Computed values

Task: estimate the r²SCAN+rVV10 result for Pd_5/O-TiN(111) (full O layer on the next N sites) (most stable configuration found, no reaction with the surface) (remark: this method missed its lab check; an idealized termination).
Answer: binding energy per atom against isolated adatoms (positive if bound) 0.80 eV, energy to detach one atom as an isolated adatom 1.07 eV, binding energy per atom against free atoms (positive if bound) 2.62 eV and energy to split into adsorbed clusters of 3 and 2 atoms 2.68 eV